First-principles data

K<sub>3</sub>Sr<sub>3</sub>P<sub>2</sub>Sb in P-62m | evGW0@r2SCAN | calculated energy band gap: 1.3 eV
Hf<sub>2</sub>Ir<sub>2</sub>BiSb in P-4m2 | optB88-vdW | lowest zone-center optical phonon frequency (negative if imaginary): 80.29 cm-1